Simulation summary

the reaction Zn(C2H5)* + H* → Zn* + C2H6* on Pt(111) by harmonic transition-state theory on RPBE//rev-vdW-DF2 => log10 of the forward rate constant in s⁻¹ (200 °C, per site at unit coverages) 1.1, log10 of the forward rate constant in s⁻¹ (300 °C, per site at unit coverages) 3.1, log10 of the forward rate constant in s⁻¹ (400 °C, per site at unit coverages) 4.4, log10 of the backward rate constant in s⁻¹ (300 °C, per site at unit coverages) 3.2
Si$_{0.5}$Ge$_{0.5}$(100) (2×1), H-capped on every dimer atom, with 3.3 nm⁻² of extra O added, recoil ejection of O from the surface, kick along the outward normal to the O atom, which has 2 O-Si bonds to the surface and lies 1.36 Å below the highest atom, 1.22 nm² cell at 0 K by r2SCAN+rVV10 on r2SCAN geometries (remark: not checked against measurements) => frozen-atom removal energy (to take neutral O far away with every atom frozen) 8.66 eV
Si dangling bond (backed by two Si and one O) with added O near the interface of HfO2/SiO2 on Si(001), 0.5 Å into the Si from interface 4, the lower (001) face of Si against SiO2 by hybrid DFT (HSE06) (remark: one site in one model) => net spin moment (charge state 0) 1 μB, length of the O atom's shortest bond, to Si (charge state 0) 1.536 Å, intrinsic atomic orbital (IAO) charge of the O atom (charge state 0) -0.90 e, largest Hirshfeld spin of one atom, on O (charge state 0) 0.14 μB
a-InZnO (In:Zn = 1:2), Zn atom (bonded to 4 O at 1.90 to 2.06 Å) (the lower in coupling of 2 such), defect-free, quenched sample 5 by r2SCAN with semicore states (remark: such values missed their lab check; a learned potential made the glass) => quadrupole coupling C_Q of ⁶⁷Zn 18.6 MHz